Computed values

compound	space group	functional	calculated lowest direct bandgap [eV]
ordered Ge0.25Si0.75	R3m	LAK	1.854